Sn4GeSi3 [R3m] (-1% biaxial strain in the (0001) plane) was studied in PBEsol, where its strain perpendicular to the (0001) plane equals 0.699 %.

In2CTe [R3m] (-1% biaxial strain in the (0001) plane) was studied in PBEsol, where its strain perpendicular to the (0001) plane equals 0.492 %.

Within PBE+D3(BJ), 1T-platinum diselenide (+1% equibiaxial strain in (0001)) is found to have a strain perpendicular to the (0001) plane of -1.332 %.

GaAlNAs [P3m1] (-1.6% equibiaxial strain in (0001)) was studied in PBEsol, where its strain perpendicular to the (0001) plane equals 0.800 %.

Within PBE+D3(BJ), TaWSSe3 [P3m1] (-0.75% equibiaxial strain in (0001)) is found to have a strain perpendicular to the (0001) plane of 0.202 %.

Within PBEsol, AgLaNCl [R3m] (+2% biaxial strain in the (0001) plane) is found to have a strain perpendicular to the (0001) plane of -2.205 %.

Al4HfZrC5 [R3m] (-0.75% equibiaxial strain in (0001)) was studied in r2SCAN, where its strain perpendicular to the (0001) plane equals 0.303 %.

Within rev-vdW-DF2, hexagonal GeSb4Te7 [P-3m1] (-1.5% biaxial strain in the (0001) plane) is found to have a strain perpendicular to the (0001) plane of 1.667 %.

Within PBE, ordered Ge0.9375Si0.0625 [P3m1] (+2.4% equibiaxial strain in (0001)) is found to have a strain perpendicular to the (0001) plane of -0.800 %.

Co2IrNiAs2 [P-62m] (-2% biaxial strain in the (0001) plane) was studied in PBE, where its strain perpendicular to the (0001) plane equals 4.135 %.

2H-WSSe [P63mc] (+1% biaxial strain in the (0001) plane) was studied in PBE+D3(BJ), where its strain perpendicular to the (0001) plane equals -0.342 %.

SnSi5Ge6 [P3m1] (-3% equibiaxial strain in (0001)) was studied in r2SCAN, where its strain perpendicular to the (0001) plane equals 1.096 %.

Within PBE+D3(BJ), NbWS3Te [P3m1] (+3% equibiaxial strain in (0001)) is found to have a strain perpendicular to the (0001) plane of -1.972 %.

NaNbS2 [P63/mmc] (-0.75% equibiaxial strain in (0001)) was studied in PBE, where its strain perpendicular to the (0001) plane equals 0.448 %.

Ga7AlN8 [P3m1] (-2% biaxial strain in the (0001) plane) was studied in PBEsol, where its strain perpendicular to the (0001) plane equals 0.979 %.

Within PBE, Ca3SiGe5 [R3] (-2.4% equibiaxial strain in (0001)) is found to have a strain perpendicular to the (0001) plane of 2.069 %.

Hf2Zr2CN3 [R-3m] (-1.5% biaxial strain in the (0001) plane) was studied in PBE, where its strain perpendicular to the (0001) plane equals 1.107 %.

Within PBE+D3(BJ), HfPd2Te4Se2 [P3m1] (+0.8% equibiaxial strain in (0001)) is found to have a strain perpendicular to the (0001) plane of -0.744 %.

Within rev-vdW-DF2, Ge3Bi2Te6 [R3m] (-1.6% biaxial strain in the (0001) plane) is found to have a strain perpendicular to the (0001) plane of 1.871 %.

BeZnSeTe [P3m1] (-0.75% equibiaxial strain in (0001)) was studied in PBE, where its strain perpendicular to the (0001) plane equals 0.307 %.

Zr2TiC [P63/mmc] (+0.8% equibiaxial strain in (0001)) was studied in PBEsol, where its strain perpendicular to the (0001) plane equals -0.551 %.

Within r2SCAN, NbSi6C7 [R3m] (+1% biaxial strain in the (0001) plane) is found to have a strain perpendicular to the (0001) plane of -0.283 %.

AlBN2 [P3m1] (-4.5% equibiaxial strain in (0001)) was studied in PBEsol, where its strain perpendicular to the (0001) plane equals 1.533 %.

GeSb2Se2Te2 [R3m] (-1.6% equibiaxial strain in (0001)) was studied in rev-vdW-DF2, where its strain perpendicular to the (0001) plane equals 1.855 %.

Within r2SCAN, SnSi11 [P3m1] (-1.5% equibiaxial strain in (0001)) is found to have a strain perpendicular to the (0001) plane of 0.499 %.

Within LDA, Co2Ni2Cu [R3m] (+1.5% equibiaxial strain in (0001)) (remark: doubtful) is found to have a strain perpendicular to the (0001) plane of -0.923 %.

TaNbVN3 [P-6] (-3% equibiaxial strain in (0001)) was studied in PBE, where its strain perpendicular to the (0001) plane equals 1.565 %.

Within PBEsol, alpha-cobalt [P63/mmc] (+1.2% equibiaxial strain in (0001)) is found to have a strain perpendicular to the (0001) plane of -0.658 %.

Within PBE, SiO2 [P6222] (+2.4% biaxial strain in the (0001) plane) is found to have a strain perpendicular to the (0001) plane of -2.922 %.

Within PBE, ordered Ga0.2Al0.8P0.2As0.8 [R3m] (-2% equibiaxial strain in (0001)) is found to have a strain perpendicular to the (0001) plane of 0.990 %.

Within PBE, corundum-type indium sulfide (+2.4% equibiaxial strain in (0001)) is found to have a strain perpendicular to the (0001) plane of -2.055 %.

Within PBE, Y3InN4 [R-3m] (-1.2% equibiaxial strain in (0001)) is found to have a strain perpendicular to the (0001) plane of 0.633 %.